Relaxed structures from a DFT study of interstitial H near the interface of amorphous Al2O3 on ZnO(11-20)

They can include metastable forms and reference structures, such as a clean host or a free molecule. Learned potentials proposed many of the starting structures, and made any amorphous part.

A periodic cell (Al50HO139Zn64, charge +1), relaxed in r2SCAN:
254
Lattice="11.2082 0 0 0 10.4233 0 0 0 24.4161" pbc="T T T"
Zn 7.529 2.721 0.251
O 3.937 7.178 0.512
O 9.687 1.758 0.585
Zn 3.826 5.179 0.619
O 7.563 10.074 0.589
Zn 9.555 10.226 0.599
O 7.55 4.641 0.675
O 3.783 2.096 0.841
Zn 1.867 2.64 0.8
O 1.866 4.639 0.757
O 9.467 7.307 0.842
Zn 1.988 7.928 0.781
Zn 7.63 7.961 0.825
O 1.994 9.831 0.802
Zn 3.739 0.089 0.936
Zn 9.305 5.276 0.955
O 6.726 2.103 2.178
Zn 6.638 5.22 2.241
Zn 6.729 0.147 2.3
Zn 10.346 2.536 2.26
O 4.731 4.662 2.282
Zn 4.823 7.82 2.255
O 4.878 9.81 2.333
O 10.383 9.789 2.347
O 1.039 1.981 2.392
Zn 4.882 2.696 2.395
O 10.408 4.534 2.372
O 1.122 7.193 2.434
O 6.678 7.217 2.351
Zn 10.479 7.834 2.435
Zn 1.033 10.416 2.353
Zn 1.036 5.241 2.475
Zn 7.612 2.633 3.848
O 3.905 1.973 3.942
O 9.472 1.972 3.93
O 7.582 4.605 3.907
O 3.908 7.213 3.902
O 7.61 9.8 3.892
Zn 2.026 2.577 3.989
O 2.025 4.557 4.007
Zn 3.874 5.236 3.952
Zn 9.456 5.176 3.996
O 9.482 7.157 3.993
Zn 2.045 7.845 4.027
Zn 7.618 7.814 3.962
O 2.027 9.815 3.984
Zn 3.903 10.412 3.953
Zn 9.476 10.418 3.964
O 6.708 1.959 5.5
Zn 10.428 2.564 5.544
Zn 6.689 5.191 5.54
Zn 4.835 7.794 5.545
Zn 6.706 10.401 5.533
O 1.092 1.952 5.611
Zn 4.841 2.587 5.56
O 10.432 4.542 5.584
O 4.818 4.567 5.553
Zn 1.086 5.177 5.622
O 1.099 7.157 5.621
O 6.697 7.168 5.586
Zn 10.435 7.783 5.588
O 4.84 9.77 5.556
O 10.424 9.763 5.576
Zn 1.082 10.398 5.597
Zn 7.652 2.546 7.118
O 7.641 4.524 7.14
O 7.642 9.739 7.144
O 3.908 1.933 7.171
O 9.519 1.916 7.185
Zn 2.039 2.556 7.224
O 2.035 4.533 7.227
Zn 9.51 5.144 7.212
Zn 3.897 5.165 7.18
O 3.907 7.143 7.171
O 9.505 7.123 7.2
Zn 2.04 7.769 7.232
Zn 7.642 7.763 7.197
O 2.028 9.747 7.205
Zn 3.896 10.378 7.161
Zn 9.507 10.36 7.215
Zn 6.711 5.137 8.745
O 6.736 1.892 8.757
Zn 4.873 2.54 8.765
Zn 10.467 2.504 8.793
O 4.843 4.52 8.799
O 10.457 4.482 8.82
O 6.716 7.113 8.84
Zn 10.469 7.744 8.781
Zn 4.851 7.753 8.78
O 4.846 9.727 8.763
O 10.444 9.719 8.841
Zn 6.72 10.333 8.771
Zn 1.094 10.368 8.816
O 1.14 1.924 8.88
Zn 1.113 5.119 8.857
O 1.124 7.104 8.867
Zn 7.716 2.487 10.326
O 7.662 4.466 10.327
O 7.681 9.659 10.35
Zn 3.88 10.354 10.345
O 9.573 1.815 10.438
O 3.967 1.914 10.392
Zn 3.921 5.122 10.412
Zn 9.534 5.073 10.447
O 3.939 7.101 10.412
O 9.544 7.059 10.379
Zn 2.079 7.748 10.443
Zn 7.679 7.691 10.438
O 2.019 9.713 10.413
Zn 2.097 2.513 10.501
O 2.053 4.507 10.484
Zn 9.555 10.24 10.529
O 4.899 9.72 11.912
O 6.786 1.81 12.009
Zn 10.613 2.388 11.981
O 10.541 4.365 12.048
Zn 6.813 5.043 12
Zn 10.466 7.599 12.015
Zn 4.851 7.726 12.039
Zn 6.788 10.195 12.031
Zn 4.866 2.463 12.051
O 4.896 4.482 12.083
Zn 1.176 10.232 12.149
O 1.272 1.793 12.201
Zn 1.179 5.099 12.17
O 6.692 7.027 12.214
O 1.212 7.148 12.224
O 10.49 9.576 12.204
O 9.195 6.525 13.119
O 8.056 4.101 13.156
O 8.032 9.228 13.177
O 2.643 9.402 13.219
O 3.704 1.611 13.382
Al 7.746 2.411 13.38
O 2.423 4.185 13.425
O 3.741 6.757 13.4
O 9.33 1.583 13.451
Al 7.805 7.524 13.55
Al 4.134 10.321 13.492
Al 9.7 4.893 13.584
Al 4.002 5.001 13.574
Al 2.284 7.743 13.569
Al 2.147 2.408 13.798
Al 9.572 9.824 13.894
O 0.187 5.551 14.342
O 0.441 2.928 14.403
O 5.516 9.991 14.453
O 11.133 0.126 14.57
Al 10.487 1.732 14.816
O 6.805 2.002 14.807
O 4.903 4.226 14.868
O 9.904 8.269 14.851
O 1.374 8.078 15.107
Al 11.146 7.054 15.188
O 9.318 4.201 15.305
Al 1.28 4.376 15.294
O 7.488 7.25 15.302
Al 6.791 0.258 15.36
H 8.367 4.436 15.469
O 8.563 10.371 15.472
O 2.395 0.37 15.714
O 2.487 2.968 15.721
O 2.716 5.541 15.748
Al 1.014 9.786 15.736
Al 6.115 3.18 15.95
O 6.914 4.813 16.218
Al 3.751 4.139 16.266
O 4.958 7.71 16.314
Al 8.928 7.713 16.286
Al 6.252 6.479 16.418
O 10.058 1.85 16.506
O 10.315 6.65 16.683
Al 3.156 1.483 16.852
O 4.619 2.662 16.908
Al 10.033 3.574 16.865
O 0.398 4.367 16.897
O 6.343 0.08 17.05
Al 3.441 6.747 16.991
Al 9.409 0.133 17.075
O 11.082 9.745 17.21
O 7.241 2.741 17.357
O 4.606 5.374 17.436
O 8.669 8.788 17.638
Al 5.033 9.125 17.614
O 1.737 6.852 17.749
O 3.925 0.053 17.837
Al 7.423 4.551 17.932
Al 0.199 5.944 18.025
O 7.212 6.565 17.961
Al 7.021 1.252 18.236
O 9.189 4.427 18.179
O 2.158 1.621 18.422
O 3.91 7.875 18.426
O 8.686 0.746 18.597
O 2.794 4.185 18.829
Al 7.576 8.076 18.861
Al 11.122 9.047 18.877
Al 4.513 4.529 19.045
Al 1.336 3.077 19.091
O 10.68 7.332 19.146
O 6.148 9.115 19.129
Al 2.844 0.17 19.204
O 6.261 4.176 19.245
Al 2.388 7.683 19.172
O 10.859 2.416 19.298
O 1.649 9.271 19.3
O 0.401 4.772 19.427
Al 9.971 3.97 19.774
O 6.295 1.478 19.919
Al 9.699 1.279 20.073
O 10.392 9.972 20.19
O 8.65 2.782 20.308
Al 5.734 10.259 20.45
Al 6.976 3.136 20.542
O 2.177 6.666 20.5
O 8.139 7.729 20.481
Al 2.311 4.833 20.679
Al 9.787 6.979 20.673
O 3.929 10.318 20.652
O 4.178 4.759 20.781
O 1.773 3.055 20.856
O 9.479 5.244 20.927
O 6.871 4.397 21.81
O 11.035 7.664 21.776
O 6.654 9.66 21.833
O 1.392 0.183 22.019
O 10.17 1.209 21.954
Al 10.888 9.95 21.963
Al 5.278 5.098 22.11
O 5.455 6.858 22.139
Al 7.099 7.797 22.118
Al 1.653 1.991 22.205
Al 1.6 7.114 22.162
Al 3.144 10.131 22.343
O 1.815 5.286 22.368
Al 8.65 4.957 22.535
O 2.933 8.292 22.534
O 3.307 1.597 22.712
O 8.493 6.82 22.77
O 8.777 3.3 23.097
Al 10.125 2.286 23.37
Al 4.577 7.938 23.41
O 10.168 9.252 23.445
O 0.681 2.798 23.494
O 4.617 4.186 23.501
O 6.13 1.59 23.615
O 10.291 5.33 23.606
Al 10.227 7.39 23.565
O 4.521 9.827 23.571
Al 6.365 10.179 23.605
Al 4.558 2.41 23.67
Al 0.835 5.085 23.781
O 6.391 8.26 23.807
O 0.87 7 23.923

A periodic cell (Al50HO139Zn64, charge +1), relaxed in r2SCAN:
254
Lattice="11.2082 0 0 0 10.4233 0 0 0 24.4161" pbc="T T T"
Zn 7.518 2.712 0.255
O 3.934 7.173 0.517
O 9.675 1.747 0.594
Zn 3.824 5.173 0.622
O 7.559 10.064 0.593
Zn 9.55 10.214 0.596
O 7.544 4.618 0.714
O 3.777 2.091 0.849
Zn 1.859 2.63 0.797
O 1.864 4.63 0.759
O 9.462 7.289 0.846
Zn 1.983 7.923 0.775
Zn 7.628 7.945 0.821
O 1.992 9.824 0.809
Zn 3.737 0.083 0.934
Zn 9.301 5.257 0.94
O 6.719 2.091 2.192
Zn 6.727 0.137 2.301
Zn 10.342 2.532 2.258
O 4.727 4.659 2.292
Zn 6.634 5.218 2.262
Zn 4.821 7.815 2.253
O 4.874 9.805 2.336
O 10.38 9.78 2.349
O 1.035 1.976 2.396
Zn 4.879 2.693 2.394
O 10.408 4.529 2.371
O 1.121 7.189 2.439
O 6.677 7.214 2.361
Zn 10.476 7.824 2.431
Zn 1.029 10.411 2.354
Zn 1.036 5.237 2.471
Zn 7.615 2.632 3.844
O 3.905 1.972 3.948
O 9.474 1.97 3.936
O 7.587 4.603 3.929
O 3.911 7.213 3.912
O 7.613 9.796 3.899
Zn 2.028 2.577 3.981
O 2.028 4.557 4.008
Zn 3.875 5.236 3.958
Zn 9.462 5.177 3.989
O 9.487 7.157 4.005
Zn 2.047 7.845 4.026
Zn 7.622 7.812 3.967
O 2.029 9.813 3.987
Zn 3.904 10.411 3.952
Zn 9.478 10.416 3.963
O 6.714 1.962 5.505
Zn 10.435 2.568 5.54
Zn 4.842 7.799 5.547
Zn 6.711 10.404 5.533
O 1.096 1.955 5.609
Zn 4.847 2.589 5.554
O 10.44 4.547 5.586
O 4.827 4.57 5.563
Zn 1.096 5.183 5.618
Zn 6.696 5.196 5.554
O 1.105 7.162 5.63
O 6.705 7.171 5.603
Zn 10.442 7.789 5.594
O 4.845 9.774 5.558
O 10.428 9.768 5.582
Zn 1.086 10.401 5.594
Zn 7.667 2.555 7.105
O 7.651 9.744 7.148
O 3.917 1.942 7.172
O 9.529 1.927 7.189
Zn 2.048 2.564 7.211
O 2.054 4.542 7.224
O 7.652 4.535 7.167
Zn 3.917 5.176 7.188
Zn 9.522 5.16 7.201
O 9.517 7.137 7.221
O 3.923 7.151 7.185
Zn 2.053 7.778 7.235
Zn 7.651 7.77 7.208
O 2.038 9.754 7.203
Zn 3.904 10.385 7.16
Zn 9.515 10.369 7.218
O 6.74 1.911 8.744
Zn 10.48 2.513 8.794
Zn 4.877 2.56 8.758
O 4.869 4.542 8.823
O 10.464 4.496 8.815
Zn 1.121 5.136 8.836
Zn 6.742 5.14 8.771
Zn 4.866 7.762 8.792
Zn 10.485 7.771 8.797
O 4.859 9.734 8.762
O 10.454 9.741 8.85
Zn 6.725 10.346 8.765
Zn 1.107 10.379 8.812
O 1.15 1.936 8.866
O 1.133 7.117 8.872
O 6.739 7.114 8.874
Zn 7.72 2.427 10.311
Zn 3.891 10.378 10.34
O 9.593 1.843 10.448
O 3.988 1.938 10.387
O 7.704 4.464 10.41
Zn 3.877 5.142 10.401
Zn 9.608 5.132 10.434
O 3.949 7.116 10.423
O 9.565 7.096 10.416
Zn 7.711 7.76 10.441
O 2.04 9.717 10.398
O 7.7 9.714 10.351
Zn 2.115 2.524 10.483
O 2.027 4.519 10.474
Zn 2.079 7.757 10.458
Zn 9.589 10.258 10.554
Zn 6.613 5.218 11.87
O 4.912 9.757 11.905
O 6.793 1.823 12.018
Zn 10.672 2.363 12
H 8.29 4.025 12.039
Zn 4.875 2.481 12.057
O 10.522 4.353 12.079
O 4.846 4.506 12.083
Zn 10.461 7.61 12.09
Zn 4.829 7.785 12.056
Zn 1.202 10.238 12.141
Zn 6.802 10.198 12.059
O 1.324 1.786 12.162
Zn 1.185 5.095 12.183
O 1.214 7.149 12.24
O 6.701 7.109 12.227
O 10.53 9.59 12.21
O 8.03 4.071 12.984
O 9.181 6.465 13.171
O 8.085 9.244 13.156
O 2.67 9.411 13.199
O 9.312 1.528 13.401
O 3.742 1.623 13.387
Al 7.746 2.352 13.427
O 2.442 4.182 13.402
O 3.751 6.79 13.402
Al 4.151 10.335 13.504
Al 3.978 5.035 13.615
Al 7.846 7.554 13.578
Al 2.286 7.766 13.585
Al 9.805 4.876 13.694
Al 2.181 2.395 13.799
Al 9.592 9.92 13.904
O 0.54 2.901 14.356
O 0.213 5.585 14.368
O 5.553 9.982 14.429
O 11.091 0.259 14.609
Al 10.388 1.937 14.837
O 6.779 2.009 14.82
O 9.919 8.311 14.825
O 4.914 4.226 14.854
O 9.455 3.743 15.049
O 1.373 8.145 15.104
Al 11.164 7.104 15.209
Al 1.285 4.36 15.306
O 7.492 7.319 15.318
Al 6.778 0.263 15.395
O 8.544 10.39 15.497
O 2.422 0.415 15.674
O 2.738 5.56 15.698
Al 0.994 9.883 15.721
O 2.506 3 15.761
Al 6.147 3.222 15.967
O 6.866 4.858 16.248
Al 3.775 4.159 16.267
O 4.955 7.722 16.325
Al 8.94 7.784 16.278
Al 6.277 6.524 16.428
O 10.102 1.84 16.587
O 10.28 6.66 16.656
Al 9.94 3.598 16.767
Al 3.16 1.51 16.861
O 4.642 2.682 16.923
O 0.334 4.386 16.853
Al 3.43 6.755 16.986
O 6.318 0.089 17.072
Al 9.434 0.19 17.086
O 11.087 9.75 17.207
O 7.267 2.753 17.355
O 4.549 5.382 17.463
Al 5.012 9.127 17.633
O 1.713 6.827 17.724
O 8.688 8.809 17.664
O 3.903 0.057 17.833
Al 7.416 4.587 17.922
Al 0.166 5.917 18
O 7.198 6.597 17.987
O 9.182 4.444 18.147
Al 7.016 1.27 18.241
O 2.142 1.617 18.426
O 3.868 7.889 18.42
O 8.668 0.744 18.619
O 2.775 4.17 18.866
Al 7.578 8.101 18.874
Al 11.094 9.046 18.868
Al 4.498 4.517 19.048
Al 1.316 3.062 19.118
O 10.675 7.321 19.131
O 6.131 9.114 19.142
Al 2.82 0.157 19.199
O 6.253 4.186 19.235
Al 2.344 7.665 19.156
O 1.622 9.26 19.303
O 10.859 2.39 19.372
O 0.377 4.753 19.399
Al 9.957 3.954 19.747
O 6.272 1.487 19.919
Al 9.674 1.27 20.096
O 10.373 9.957 20.201
O 8.629 2.785 20.306
Al 6.958 3.145 20.528
O 2.164 6.651 20.494
O 8.142 7.738 20.494
Al 5.717 10.266 20.453
Al 2.323 4.819 20.688
Al 9.788 6.97 20.656
O 3.91 10.317 20.652
O 4.184 4.747 20.791
O 1.768 3.054 20.88
O 9.468 5.237 20.908
O 6.868 4.394 21.81
O 11.027 7.641 21.775
O 6.639 9.66 21.836
O 1.375 0.176 22.03
O 10.131 1.186 21.978
Al 10.871 9.939 21.967
Al 5.277 5.094 22.116
O 5.449 6.854 22.144
Al 7.095 7.793 22.118
Al 1.643 1.982 22.216
Al 1.595 7.104 22.156
Al 3.132 10.123 22.341
O 1.828 5.282 22.378
Al 8.643 4.948 22.51
O 2.924 8.283 22.536
O 3.296 1.587 22.725
O 8.476 6.8 22.781
O 8.771 3.305 23.113
Al 10.11 2.278 23.378
Al 4.571 7.932 23.409
O 0.668 2.784 23.505
O 4.619 4.18 23.51
O 10.161 9.23 23.45
O 6.121 1.582 23.63
O 10.293 5.324 23.599
Al 10.219 7.369 23.561
O 4.512 9.819 23.573
Al 6.358 10.171 23.607
Al 4.551 2.403 23.676
Al 0.836 5.083 23.781
O 6.385 8.256 23.81
O 0.866 6.993 23.925

A periodic cell (Al50HO139Zn64, net moment 1 μB), relaxed in r2SCAN:
254
Lattice="11.2082 0 0 0 10.4233 0 0 0 24.4161" pbc="T T T"
Zn 7.524 2.714 0.258
O 3.939 7.174 0.515
O 9.677 1.744 0.596
Zn 3.828 5.174 0.62
O 7.562 10.064 0.59
Zn 9.555 10.211 0.594
O 7.543 4.624 0.707
O 3.781 2.095 0.848
Zn 1.862 2.633 0.796
O 1.866 4.635 0.759
O 9.47 7.292 0.844
Zn 1.989 7.929 0.774
Zn 7.634 7.945 0.818
O 1.993 9.83 0.807
Zn 3.74 0.087 0.932
Zn 9.301 5.26 0.94
O 6.724 2.1 2.189
Zn 6.73 0.145 2.299
Zn 10.343 2.537 2.261
O 4.726 4.665 2.29
Zn 6.634 5.224 2.259
Zn 4.824 7.824 2.254
O 4.876 9.814 2.334
O 10.382 9.786 2.348
O 1.037 1.983 2.395
Zn 4.882 2.699 2.397
O 10.405 4.535 2.373
O 1.125 7.196 2.433
O 6.679 7.222 2.355
Zn 10.48 7.83 2.434
Zn 1.03 10.418 2.354
Zn 1.033 5.244 2.473
O 3.906 1.984 3.946
O 9.473 1.979 3.933
Zn 7.613 2.64 3.854
O 7.582 4.612 3.919
O 3.909 7.224 3.903
O 7.612 9.809 3.895
Zn 3.904 0 3.954
Zn 9.478 0.002 3.965
Zn 2.027 2.588 3.986
O 2.021 4.568 4.008
Zn 3.869 5.247 3.958
Zn 9.456 5.184 3.998
O 9.486 7.165 3.998
Zn 7.621 7.824 3.965
Zn 2.045 7.854 4.027
O 2.029 9.824 3.982
O 6.713 1.975 5.508
Zn 10.429 2.579 5.548
Zn 4.838 7.811 5.547
Zn 6.71 10.417 5.539
O 1.093 1.965 5.603
Zn 4.846 2.603 5.563
O 4.816 4.583 5.555
O 10.428 4.558 5.59
Zn 1.083 5.192 5.627
Zn 6.688 5.207 5.551
O 1.1 7.172 5.62
O 6.7 7.185 5.587
Zn 10.436 7.796 5.599
O 4.843 9.786 5.554
O 10.426 9.776 5.576
Zn 1.083 10.412 5.597
Zn 7.658 2.564 7.132
O 7.639 4.543 7.143
O 7.649 9.759 7.143
O 9.524 1.932 7.184
O 3.915 1.953 7.17
Zn 2.045 2.575 7.215
O 2.033 4.552 7.227
Zn 3.895 5.186 7.189
Zn 9.509 5.16 7.228
O 9.51 7.141 7.21
O 3.91 7.164 7.168
Zn 2.041 7.786 7.237
Zn 7.646 7.784 7.203
O 2.036 9.764 7.194
Zn 3.903 10.397 7.166
Zn 9.514 10.376 7.224
O 6.75 1.917 8.768
Zn 10.468 2.524 8.803
Zn 4.889 2.564 8.768
O 4.839 4.543 8.799
O 10.45 4.502 8.831
Zn 6.71 5.159 8.756
O 6.723 7.136 8.836
Zn 4.857 7.777 8.782
Zn 10.466 7.754 8.81
O 10.454 9.73 8.838
O 4.86 9.75 8.757
Zn 1.102 10.383 8.815
Zn 6.734 10.359 8.783
O 1.143 1.94 8.854
Zn 1.106 5.138 8.866
O 1.124 7.121 8.86
O 7.658 4.492 10.323
O 7.697 9.682 10.346
O 9.579 1.83 10.43
O 3.984 1.938 10.385
Zn 7.721 2.513 10.361
Zn 3.91 5.141 10.425
O 3.947 7.121 10.4
O 9.551 7.067 10.406
Zn 7.689 7.715 10.444
O 2.046 9.714 10.384
Zn 3.898 10.377 10.353
Zn 2.116 2.551 10.464
O 2.036 4.54 10.489
Zn 9.535 5.074 10.489
Zn 2.079 7.748 10.452
Zn 9.57 10.258 10.54
O 4.926 9.733 11.904
O 6.792 1.823 12.025
Zn 10.633 2.367 11.994
Zn 6.796 5.089 12.007
Zn 4.87 7.741 12.034
Zn 6.816 10.216 12.049
O 1.308 1.791 12.118
Zn 4.891 2.498 12.052
O 10.524 4.341 12.07
O 4.893 4.514 12.069
Zn 10.449 7.609 12.067
Zn 1.194 10.241 12.119
Zn 1.154 5.099 12.223
O 6.731 7.083 12.192
O 1.199 7.166 12.216
O 10.523 9.597 12.188
O 8.005 4.114 13.119
O 9.204 6.498 13.181
O 8.078 9.258 13.174
O 2.658 9.426 13.188
O 3.72 6.787 13.348
O 9.312 1.524 13.411
O 3.741 1.605 13.363
Al 7.759 2.429 13.413
O 2.478 4.17 13.381
Al 4.159 10.318 13.492
Al 9.652 4.818 13.633
Al 4.012 5.041 13.59
Al 7.84 7.556 13.56
Al 2.277 7.775 13.553
Al 2.183 2.396 13.71
Al 9.606 9.938 13.886
O 0.587 2.868 14.349
O 0.224 5.541 14.33
H 5.796 5.747 14.378
O 5.539 9.963 14.448
O 11.111 0.265 14.599
Al 10.405 1.95 14.835
O 6.816 1.972 14.821
O 4.91 4.127 14.829
O 9.978 8.335 14.8
O 9.526 3.709 15.069
Al 11.169 7.062 15.142
O 1.385 8.114 15.085
Al 1.296 4.339 15.286
O 7.557 7.359 15.329
Al 6.803 0.235 15.374
O 8.57 10.35 15.521
O 2.443 0.353 15.721
O 2.78 5.543 15.671
Al 1 9.852 15.7
O 2.513 2.986 15.803
Al 6.182 3.179 15.965
O 6.863 4.836 16.25
Al 3.786 4.134 16.275
O 4.989 7.706 16.329
Al 9.011 7.849 16.254
Al 6.336 6.533 16.377
O 10.138 1.827 16.599
O 10.316 6.674 16.631
Al 9.971 3.587 16.776
Al 3.168 1.496 16.859
O 4.669 2.659 16.925
O 0.362 4.381 16.858
Al 3.459 6.737 16.968
O 6.347 0.064 17.063
Al 9.463 0.199 17.09
O 11.098 9.735 17.202
O 7.289 2.741 17.367
O 4.537 5.349 17.472
Al 5.034 9.119 17.621
O 1.743 6.803 17.717
O 8.725 8.788 17.696
O 3.947 0.062 17.86
Al 7.421 4.589 17.921
Al 0.187 5.911 17.974
O 7.191 6.571 17.989
O 9.194 4.439 18.147
Al 7.028 1.25 18.232
O 2.152 1.599 18.44
O 3.883 7.887 18.407
O 8.682 0.737 18.624
O 2.78 4.149 18.889
Al 7.589 8.071 18.865
Al 11.101 9.035 18.858
Al 1.325 3.047 19.116
Al 4.503 4.499 19.05
O 10.699 7.307 19.126
Al 2.36 7.651 19.139
O 6.149 9.096 19.142
Al 2.835 0.139 19.197
O 6.26 4.174 19.239
O 1.634 9.245 19.3
O 10.866 2.386 19.37
O 0.389 4.751 19.399
Al 9.969 3.952 19.743
O 6.289 1.472 19.918
Al 9.684 1.264 20.092
O 10.389 9.95 20.199
O 8.644 2.781 20.315
Al 5.728 10.251 20.442
Al 6.969 3.133 20.521
O 2.18 6.648 20.49
O 8.154 7.719 20.494
Al 9.806 6.959 20.64
Al 2.322 4.811 20.679
O 3.922 10.303 20.659
O 4.189 4.738 20.796
O 1.759 3.047 20.89
O 9.48 5.231 20.912
O 6.877 4.382 21.81
O 11.032 7.635 21.773
O 6.648 9.652 21.834
O 1.384 0.165 22.034
O 10.139 1.179 21.98
Al 10.88 9.932 21.963
Al 5.286 5.085 22.113
O 5.458 6.846 22.144
Al 1.605 7.102 22.146
Al 7.105 7.785 22.113
Al 1.647 1.971 22.218
Al 3.142 10.117 22.338
O 1.828 5.28 22.374
Al 8.647 4.943 22.509
O 2.935 8.277 22.536
O 3.304 1.581 22.725
O 8.476 6.791 22.79
O 8.782 3.303 23.12
Al 10.118 2.27 23.38
Al 4.58 7.927 23.407
O 10.164 9.226 23.445
O 0.675 2.765 23.512
O 4.626 4.178 23.511
O 6.126 1.579 23.629
O 10.301 5.325 23.603
Al 10.222 7.365 23.556
O 4.518 9.815 23.575
Al 6.363 10.168 23.603
Al 4.556 2.401 23.674
Al 0.844 5.097 23.783
O 6.392 8.253 23.807
O 0.875 6.999 23.921
